Crystal & Space group & Case & Functional & Electronic density of states near the Fermi level (within about 0.2 eV) [states/eV per atom] \\
\hline
trigonal GeSi2C2Sn & P3m1 & (11-20) slab, 7.0 Å thick layer & r2SCAN & 0.414 \\